Crystal  Symmetry  System  Method  Smallest-magnitude principal value of the ¹³C hyperfine tensor [MHz]  A(¹³C) principal value (second largest in magnitude) [MHz]  A(¹³C) principal value (largest in magnitude) [MHz]  Core spin-polarisation contribution to the ¹³C Fermi contact term [MHz]
4H-SiC  P6₃mc  Be–P complex (Be_Si–P_C), 4H polytype, charge 0, spin 1/2, on the hexagonal site of Si and the quasi-cubic site of C, about C1 symmetry, nucleus: C with 1 Be at 1.85 Å and 3 Si at 1.86 to 1.88 Å, 2.91 Å from the atom with the most spin  HSE06 hybrid DFT  18.0  18.2  73.6  -20.9